Calculated properties

Q: What does r²SCAN give for the (311) surface of RhSn2 (Cmce) (ending in Sn over 2 Sn)?
A: The Sn surface-atom displacement along the outward normal, referenced to the slab center is 0.14 angstrom.

Q: What does r²SCAN give for the (010) surface of Ta2P (Pnnm) (ending in Ta over TaP)?
A: The Ta surface-atom displacement along the outward normal, referenced to the slab center is -0.31 angstrom.

Task: estimate the r²SCAN result for the (011) surface of YSc5In6 (Immm) (ending in half a plane of Y over In).
Answer: Y surface-atom displacement along the outward normal, referenced to the slab center 0.00 angstrom

Q: What does r2SCAN+rVV10 give for the (01-1) surface of Sn2H3CPO3Cl2 (P-1) (ending in H (out of SnH) over HC (out of HCOCl), Sn, H, O, half a plane of P2O2, OCl (out of HCOCl), Cl, Sn (out of SnH) and SnH)?
A: The H surface-atom displacement along the outward normal, referenced to the slab center is 0.05 angstrom.

Q: What does r²SCAN give for UPdSb(10-10) (P6_3/mmc) (top layer PdSb, then 2 U)?
A: The Pd surface-atom displacement along the outward normal, referenced to the slab center is -0.17 angstrom and the Sb surface-atom displacement along the outward normal, referenced to the slab center is 0.07 angstrom.

Q: What does r2SCAN+rVV10 give for B1 terbium antimonide(110) (top layer a half layer of TbSb, then TbSb)?
A: The Tb surface-atom displacement along the outward normal, referenced to the slab center is -0.27 angstrom and the Sb surface-atom displacement along the outward normal, referenced to the slab center is 0.06 angstrom.

Task: estimate the r²SCAN result for TaRu(101) (P4/mmm) (top layer TaRu, then TaRu).
Answer: Ta surface-atom displacement along the outward normal, referenced to the slab center 0.02 angstrom and Ru surface-atom displacement along the outward normal, referenced to the slab center -0.21 angstrom

Q: What does r²SCAN give for BiPdSe(110) (P2_13) (top layer Se, then Pd)?
A: The Se surface-atom displacement along the outward normal, referenced to the slab center is -0.02 angstrom.

Q: What does r2SCAN+rVV10 give for ordered Rb0.5Li0.5Br(001) (Cmcm) (top layer a half layer of RbLiBr, then Br)?
A: The Rb surface-atom displacement along the outward normal, referenced to the slab center is -0.40 angstrom, the Li surface-atom displacement along the outward normal, referenced to the slab center is -0.23 angstrom and the Br surface-atom displacement along the outward normal, referenced to the slab center is 0.11 angstrom.

Task: estimate the r²SCAN result for the (001) surface of BaZrN2 (P4/nmm) (ending in Ba over N).
Answer: Ba surface-atom displacement along the outward normal, referenced to the slab center 0.05 angstrom

Task: estimate the r²SCAN result for the (010) facet of low-temperature covellite (cupric sulfide) (top layer Cu, then S, 2 Cu and 4 S).
Answer: Cu surface-atom displacement along the outward normal, referenced to the slab center -1.44 angstrom

Task: estimate the r2SCAN+rVV10 result for lithium tetrabromogallate(010) (P2_1/c) (top layer 2 Br (out of GaBr3), then GaBr (out of GaBr3), Br, Li, Li, Br and GaBr3).
Answer: Br surface-atom displacement along the outward normal, referenced to the slab center -0.05 angstrom

Task: estimate the r2SCAN+rVV10 result for C22H34Co2N2O20(100) (P-1) (top layer O (out of CO), then a half layer of H, CO, O, a half layer of H, H, C (out of CO) and C).
Answer: O surface-atom displacement along the outward normal, referenced to the slab center -0.79 angstrom

Task: estimate the r²SCAN result for RbCuPdF5(011) (Imma) (top layer a half layer of Cu, then RbF2).
Answer: Cu surface-atom displacement along the outward normal, referenced to the slab center -0.96 angstrom

Q: What does r²SCAN give for SrPd2P2(101) (I4/mmm) (top layer P, then Pd)?
A: The P surface-atom displacement along the outward normal, referenced to the slab center is -0.10 angstrom.

Q: What does r²SCAN give for Sr2BiIrO6(010) (P2_1/c) (top layer O, then O and Sr)?
A: The O surface-atom displacement along the outward normal, referenced to the slab center is -0.35 angstrom.

Task: estimate the r²SCAN result for ordered Hf0.5Ti0.5O2(010) (P2/c) (top layer 2 O, then Hf).
Answer: O surface-atom displacement along the outward normal, referenced to the slab center -0.01 angstrom

Task: estimate the r²SCAN result for the (110) surface of Ru3Al2B2 (Cmmm) (ending in Al over B).
Answer: Al surface-atom displacement along the outward normal, referenced to the slab center -0.12 angstrom

Q: What does r²SCAN give for Sc9Mg3O2(0001) (P-3m1) (top layer Sc3Mg, then O)?
A: The Sc surface-atom displacement along the outward normal, referenced to the slab center is 0.01 angstrom and the Mg surface-atom displacement along the outward normal, referenced to the slab center is 0.02 angstrom.

Q: What does r²SCAN give for Be2PN3(010) (Cmc2_1) (top layer Be2PN3, then Be2PN3)?
A: The P surface-atom displacement along the outward normal, referenced to the slab center is -0.25 angstrom, the N surface-atom displacement along the outward normal, referenced to the slab center is -0.05 angstrom and the Be surface-atom displacement along the outward normal, referenced to the slab center is -0.26 angstrom.

Q: What does r2SCAN+rVV10 give for C12H24INaO6(11-20) (R-3) (top layer a half layer of H6C2, then C)?
A: The C surface-atom displacement along the outward normal, referenced to the slab center is 0.53 angstrom.

Q: What does r²SCAN give for the (100) surface of TmNiBi (F-43m) (ending in half a plane of Ni over TmBi)?
A: The Ni surface-atom displacement along the outward normal, referenced to the slab center is -0.45 angstrom.

Q: What does r2SCAN+rVV10 give for the (110) surface of Cd2SeS (I-42d) (ending in Cd2SeS over Cd2SeS)?
A: The Cd surface-atom displacement along the outward normal, referenced to the slab center is -0.49 angstrom, the Se surface-atom displacement along the outward normal, referenced to the slab center is 0.23 angstrom and the S surface-atom displacement along the outward normal, referenced to the slab center is 0.14 angstrom.

Task: estimate the r2SCAN+rVV10 result for scandium(III) telluride(010) (C2/m) (top layer ScTe2, then Sc2Te2).
Answer: Sc surface-atom displacement along the outward normal, referenced to the slab center -0.38 angstrom and Te surface-atom displacement along the outward normal, referenced to the slab center 0.10 angstrom

Task: estimate the r²SCAN result for Ti2FeSi2(001) (C2/m) (top layer Ti, then Si).
Answer: Ti surface-atom displacement along the outward normal, referenced to the slab center -0.17 angstrom

Q: What does r2SCAN+U give for VSiO3(010) (C2/c) (top layer VO2, then VSi2O2)?
A: The V surface-atom displacement along the outward normal, referenced to the slab center is -0.17 angstrom and the O surface-atom displacement along the outward normal, referenced to the slab center is -0.02 angstrom.

Q: What does r²SCAN give for Ca3Ga3SbSi2O14(10-10) (P321) (top layer O, then Ca)?
A: The O surface-atom displacement along the outward normal, referenced to the slab center is -0.12 angstrom.

Task: estimate the r²SCAN result for AgTi3S6(10-10) (P-31c) (top layer AgTi2S4, then Ti2S4).
Answer: S surface-atom displacement along the outward normal, referenced to the slab center 0.27 angstrom, Ag surface-atom displacement along the outward normal, referenced to the slab center -0.30 angstrom and Ti surface-atom displacement along the outward normal, referenced to the slab center -0.46 angstrom

Q: What does r2SCAN+rVV10 give for the (001) surface of Mg(H2SO4)2(HSO4)2 (P21/c) (ending in O over H (out of HO2), 2 O (out of HO2), H (out of HO), O, half a plane of S, O (out of HO), O, H (out of HO2), 2 O (out of HO2) and Mg)?
A: The O surface-atom displacement along the outward normal, referenced to the slab center is 0.00 angstrom.

Task: estimate the r²SCAN result for Au3SnSb2(101) (I4/mmm) (top layer a half layer of Sn, then Au).
Answer: Sn surface-atom displacement along the outward normal, referenced to the slab center -0.17 angstrom

Q: What does r²SCAN give for scandium(III) sulfate(0001) (R-3c) (top layer Sc, then 3 O)?
A: The Sc surface-atom displacement along the outward normal, referenced to the slab center is -0.73 angstrom.

Task: estimate the r²SCAN result for the (010) surface of epsilon-VO(PO4) (Cc) (ending in half a plane of O over V).
Answer: O surface-atom displacement along the outward normal, referenced to the slab center -0.03 angstrom